DFT results

* Ge3Si5 [P3m1], -1% biaxial strain in the (0001) plane: GGA-PBE (remark: doubtful: the gap is so narrow that the bands may be inverted) average electron effective mass 0.31 m0
* Pb$_{2}$ZrSnO$_{6}$ [P4mm, No. 99]: GGA-PBEsol average electron effective mass 0.34 m0
* rutile TiO2 [P42/mnm], +3.6% shear strain between [110] and [001]: AM05 (remark: doubtful) average electron effective mass 0.81 m0; vs observed: unstrained TiO2 (anatase, I41/amd): electron mass = 1 m_e (smallest effective mass, slightly oxygen-deficient)
* In$_{3}$Ga$_{2}$AlN$_{6}$ [Cm, No. 8]: r²SCAN average electron effective mass 0.11 m0